First-principles data

rock-salt NiO was studied in r2SCAN+U, where its total magnetic moment per atom equals 0.00 Bohr magnetons per atom.
CrAsO₄ (Pnma) was studied in r2SCAN+U, where its total magnetic moment per atom equals 0.50 Bohr magnetons per atom.
indium iridium oxide (In₈IrO₈) (Fm-3m) was studied in DFT (r2SCAN), where its total magnetic moment per atom equals 0.06 Bohr magnetons per atom.
Within DFT (r2SCAN), ZnCr₃(SO₄)₆ (R3) is found to have a total magnetic moment per atom of 0.24 Bohr magnetons per atom.